Calculated properties

When neutral interstitial O in wurtzite CdTe [P63mc] (Te-rich case, periodic cell with 36 atoms) is calculated with r2SCAN+D3(BJ) (remark: doubtful: it includes the strain energy of another functional's geometry), the formation energy is -0.2 eV.

We ran DFT (r2SCAN) on a neutral vacancy on the Ni sublattice (site 1 of 2) in SnNi3 [Pmmn] (Sn-rich case, periodic cell with 32 atoms) (remark: doubtful: it includes the strain energy of another functional's geometry) and found that its formation energy is 0.5 eV.